Cu replacing Al at the coincidence heterointerface of NiAl(110) and the Si-terminated (111) face of 3C-SiC, most stable site, one solute atom per 1.16 nm², matched at 10:14 surface cells, rotated by 10.9°, SiC strained by 1.4% and -0.6%
functional: r2SCAN
remark: an idealized interface, with no sites tried inside the SiC
nearest Si neighbor distance of the Cu solute: 2.46 Å
nearest Ni neighbor distance of the Cu solute: 2.50 Å
nearest Al neighbor distance of the Cu solute: 2.60 Å
nearest C neighbor distance of the Cu solute: 3.13 Å
net atomic charge of the Cu solute (Bader): -0.25 e
atomic magnetic moment of the Cu solute, Hirshfeld partitioning: 0.00 μB

Cu substituting for Si at the (103)[010] symmetric tilt grain boundary in C11b MoSi2, most stable site, one solute atom per 0.99 nm²
functional: r2SCAN
nearest Si neighbor distance of the Cu solute: 2.56 Å
nearest Mo neighbor distance of the Cu solute: 2.63 Å
net atomic charge of the Cu solute (Bader): -0.16 e
volume of the Voronoi polyhedron around the Cu solute: 13.4 Å3